Within rev-vdW-DF2, the conversion of adsorbed O3 to adsorbed O2 plus adsorbed oxygen on Rh(211) covered beforehand by 1.7 hfac per nm² (1.78 nm² cell, hfac: hexafluoroacetylacetonate) (remark: this method missed its lab check on clean surfaces' barriers; it may split as it lands; the layer has a lower arrangement that the search missed; the search may have missed a lower arrangement of the layer) is found to have a forward activation barrier from the adsorbed reactant of 0.01 eV.

the dissociation of adsorbed NH2N into adsorbed NHN and H on Ir(100) was studied in r2SCAN+rVV10//rev-vdW-DF2 (remark: the same calculation in rev-vdW-DF2 missed its lab check), where its forward activation barrier from the adsorbed reactant equals 0.87 eV.